DFT results

According to HSE06 with spin-orbit coupling, Pb3O4 (lead tetroxide) [Pbam, no. 55] has a HSE06 direct–fundamental gap difference including SOC of 0.72 eV and a HSE06 energy gap without minus with spin-orbit interaction of 0.05 eV. At the HSE06 with spin-orbit coupling level, rock-salt SnSe [Fm-3m] shows a HSE06 direct–fundamental gap difference including SOC of 0.01 eV and a HSE06 energy gap without minus with spin-orbit interaction of -0.20 eV. At the HSE06 with spin-orbit coupling level, CuAsSe2 [Pnma, no. 62] shows a HSE06 direct–fundamental gap difference including SOC of 0.01 eV and a HSE06 energy gap without minus with spin-orbit interaction of 0.04 eV. At the HSE06 with spin-orbit coupling level, GeS (germanium(II) sulfide) [Cmcm, no. 63] shows a HSE06 direct–fundamental gap difference including SOC of 0.56 eV and a HSE06 energy gap without minus with spin-orbit interaction of 0.00 eV. At the HSE06 with spin-orbit coupling level, CdZnSi2As4 [I-4, no. 82] shows a HSE06 direct–fundamental gap difference including SOC of 0.00 eV and a HSE06 energy gap without minus with spin-orbit interaction of 0.07 eV. At the HSE06 with spin-orbit coupling level, TlBi3Te2I6 [C2] shows a HSE06 direct–fundamental gap difference including SOC of 0.10 eV and a HSE06 energy gap without minus with spin-orbit interaction of 0.93 eV. According to HSE06 with spin-orbit coupling, Rb2ZrAs2 [Ibam, no. 72] has a HSE06 direct–fundamental gap difference including SOC of 0.00 eV and a HSE06 energy gap without minus with spin-orbit interaction of 0.00 eV. According to HSE06 with spin-orbit coupling, CdIn2SiTe4 [I-42m, no. 121] has a HSE06 direct–fundamental gap difference including SOC of 0.01 eV and a HSE06 energy gap without minus with spin-orbit interaction of 0.03 eV. At the HSE06 with spin-orbit coupling level, Tl6Ge2O7 [P-3, no. 147] shows a HSE06 direct–fundamental gap difference including SOC of 0.05 eV and a HSE06 energy gap without minus with spin-orbit interaction of 0.10 eV. At the HSE06 with spin-orbit coupling level, CdZnGe2As4 [I-4, no. 82] shows a HSE06 direct–fundamental gap difference including SOC of 0.00 eV and a HSE06 energy gap without minus with spin-orbit interaction of 0.09 eV. At the HSE06 with spin-orbit coupling level, TlPbF3 [R3m] shows a HSE06 direct–fundamental gap difference including SOC of 0.25 eV and a HSE06 energy gap without minus with spin-orbit interaction of 0.22 eV. According to HSE06 with spin-orbit coupling, Rb2PdAs2 [Cmcm] has a HSE06 direct–fundamental gap difference including SOC of 0.21 eV and a HSE06 energy gap without minus with spin-orbit interaction of 0.00 eV. At the HSE06 with spin-orbit coupling level, anatase-type zirconium oxide shows a HSE06 direct–fundamental gap difference including SOC of 0.22 eV and a HSE06 energy gap without minus with spin-orbit interaction of 0.00 eV. According to HSE06 with spin-orbit coupling, Cs4MgBi2 [R-3m, no. 166] has a HSE06 direct–fundamental gap difference including SOC of 0.00 eV and a HSE06 energy gap without minus with spin-orbit interaction of 0.22 eV. According to HSE06 with spin-orbit coupling, Rb2As3 [Fmmm] has a HSE06 direct–fundamental gap difference including SOC of 0.00 eV and a HSE06 energy gap without minus with spin-orbit interaction of 0.01 eV. According to HSE06 with spin-orbit coupling, α-PbSnF4 [P4/nmm] has a HSE06 direct–fundamental gap difference including SOC of 0.12 eV and a HSE06 energy gap without minus with spin-orbit interaction of 0.11 eV. At the HSE06 with spin-orbit coupling level, AgAsS2 [Cc, no. 9] shows a HSE06 direct–fundamental gap difference including SOC of 0.38 eV and a HSE06 energy gap without minus with spin-orbit interaction of 0.02 eV. According to HSE06 with spin-orbit coupling, GeS2 (germanium(IV) sulfide) [P4_2/nmc, no. 137] has a HSE06 direct–fundamental gap difference including SOC of 0.15 eV and a HSE06 energy gap without minus with spin-orbit interaction of 0.00 eV. According to HSE06 with spin-orbit coupling, β-silver(I) iodide [P6_3mc, no. 186] has a HSE06 direct–fundamental gap difference including SOC of 0.00 eV and a HSE06 energy gap without minus with spin-orbit interaction of 0.28 eV. According to HSE06 with spin-orbit coupling, PtSnSe [R3, no. 146] has a HSE06 direct–fundamental gap difference including SOC of 0.28 eV and a HSE06 energy gap without minus with spin-orbit interaction of -0.01 eV. According to HSE06 with spin-orbit coupling, Te3Se3 [R3, no. 146] has a HSE06 direct–fundamental gap difference including SOC of 0.19 eV and a HSE06 energy gap without minus with spin-orbit interaction of 0.15 eV. At the HSE06 with spin-orbit coupling level, galena (PbS) [Fm-3m] shows a HSE06 direct–fundamental gap difference including SOC of 0.00 eV. According to HSE06 with spin-orbit coupling, GeTe [Cmc21] has a HSE06 direct–fundamental gap difference including SOC of 0.50 eV and a HSE06 energy gap without minus with spin-orbit interaction of 0.10 eV. According to HSE06 with spin-orbit coupling, PbS2 [Pa-3] has a HSE06 direct–fundamental gap difference including SOC of 0.00 eV and a HSE06 energy gap without minus with spin-orbit interaction of 0.42 eV. According to HSE06 with spin-orbit coupling, 2H-molybdenum(IV) selenide has a HSE06 direct–fundamental gap difference including SOC of 0.28 eV and a HSE06 energy gap without minus with spin-orbit interaction of 0.04 eV. According to HSE06 with spin-orbit coupling, La4Be5B11O27F [P1, no. 1] has a HSE06 direct–fundamental gap difference including SOC of 0.06 eV and a HSE06 energy gap without minus with spin-orbit interaction of -0.01 eV. At the HSE06 with spin-orbit coupling level, Mg3Sb2 [P-3m1] shows a HSE06 direct–fundamental gap difference including SOC of 1.20 eV and a HSE06 energy gap without minus with spin-orbit interaction of 0.13 eV. At the HSE06 with spin-orbit coupling level, LiAsSe2 [Cc] shows a HSE06 direct–fundamental gap difference including SOC of 0.11 eV and a HSE06 energy gap without minus with spin-orbit interaction of 0.05 eV.